First-principles data

Formula, Symmetry, Case, measured, Theory, Remark, Result
Zr2Te, P4/nmm, -, -, r²SCAN+rVV10, -, formation energy -0.69 eV per atom
PrZr2Ir2, "I4/mmm, no. 139", -, -, r²SCAN, 4f levels left out, computed band gap 0.00 eV
Ba32Y15IrO48F16, "Cm, no. 8", -, -, r²SCAN, -, density 5.61 g/cm³; energy above competing phases 13 meV/atom; cohesive energy 5.95 eV/atom
calcium peroxide, "C2/c, no. 15", (10-1) facet, -, r²SCAN, -, ionization energy 5.02 eV
lead zirconium oxide, "Amm2, no. 38", -, -, r²SCAN, -, computed band gap 3.12 eV
Sr7PtSn8O24, "P1, no. 1", -, -, r²SCANh, -, density 6.79 g/cm³; energy above competing phases 91 meV/atom
orthorhombic silicon disulfide, -, (100) facet, -, r²SCAN+rVV10, -, surface energy 0.13 J/m²
Sr3PbSe4, "Cmcm, no. 63", -, -, r²SCAN+rVV10, -, density 5.45 g/cm³; energy above competing phases 34 meV/atom; cohesive energy 4.39 eV/atom
Bi23MoAs8Se24, Cm, -, -, r²SCAN+rVV10, -, volume 29.5 Å³ per atom
InAlP2, "Pmn21, no. 31", -, -, derived from a search for surface states (r²SCAN), may differ on a face or cut of like energy, share of the crystal's semilocal gap that the face keeps 82 %
LiZn4AuSi4F30, "P-1, no. 2", (1-20) facet, -, "HSE06, as a correction to r²SCAN+rVV10", -, ionisation energy by HSE06 11.34 eV; electron affinity by HSE06 at the most stable face 8.71 eV
InAl7Sb8, "Pmn21, no. 31", -, -, r²SCAN+rVV10, -, formation energy -0.23 eV per atom
Cs2SrNi4Ge4, "I4/mmm, no. 139", -, -, r²SCAN+rVV10, -, magnetic moment 0.00 μB per atom
Ba7LaTa15TcO48, "P3, no. 143", -, -, PBE0, -, density 7.01 g/cm³; energy above competing phases 13 meV/atom
CuTiSe2, "R3m, no. 160", -, -, r²SCAN, the magnetic order is undecided, magnetic moment 0.25 μB per atom
tin(IV) selenide, "P2/m, no. 10", -, "SnSe2 (P-3m1): cohesive energy 3.03 eV per atom (heats of formation); SnSe2 (trigonal, P-3m1): density 6.01 g/cm³", r²SCAN+rVV10, -, density 5.83 g/cm³; energy above competing phases 29 meV/atom; cohesive energy 3.37 eV/atom
Cu8Cd15ZnIn7BS32, P1, -, -, r²SCANh, -, magnetic moment 0.00 μB per atom
Mn4Pt12B, "Im-3m, no. 229", -, -, r²SCAN, -, density 17.05 g/cm³; energy above competing phases 6 meV/atom; cohesive energy 5.65 eV/atom; states at Fermi level 0.64 per eV per atom
Pt2BiSb, "Pmmn, no. 59", -, -, r²SCAN+rVV10, -, bulk modulus 133 GPa
Lu6PdGe2Si8, Pmm2, -, -, r²SCAN, -, shear modulus 56 GPa; Young's modulus 142 GPa
bismuth scandate, "R3c, no. 161", -, -, HSE06 with spin-orbit coupling, -, computed band gap 3.83 eV
zinc blende beryllium sulphide, -, -, -, r²SCAN, -, volume 14.5 Å³ per atom
Pr2AlO3N, "I4mm, no. 107", -, -, r²SCAN, -, flatness of the equilibrium shape 1
Li3WCu3P4, "P-43m, no. 215", -, -, HSE, -, computed least direct gap 1.95 eV
LaMn2AuTe2O12, P-1, -, -, r²SCAN+U, -, density 6.38 g/cm³; energy above competing phases 24 meV/atom
Bi3Mn2SbS8, "Cm, no. 8", -, -, r²SCAN+rVV10, -, formation energy -0.61 eV per atom
CuP15, "P21/c, no. 14", -, -, HSEsol, -, volume 20.8 Å³ per atom
Li3NbMo2Se4, "P-1, no. 2", -, -, r²SCANh, -, computed least direct gap 1.83 eV; computed band gap with spin-orbit coupling 1.80 eV; density 5.65 g/cm³; energy above competing phases 88 meV/atom
Ga2Al7, "P4/mmm, no. 123", (001) facet, -, r²SCAN, -, surface energy 0.56 J/m²
beta-vanadia, -, (100) facet, V2O5 (Pmmn): electron affinity 6.46 eV, "HSE06, with the vacuum from r²SCAN+rVV10", -, ionisation energy by HSE06 9.73 eV; electron affinity by HSE06 6.84 eV
Sr2Pd2Zn, "Immm, no. 71", -, -, r²SCAN, -, magnetic moment 0.00 μB per atom
CdZn3In4Ge4N12, P1, -, -, r²SCAN, -, density 6.54 g/cm³; cohesive energy 3.84 eV/atom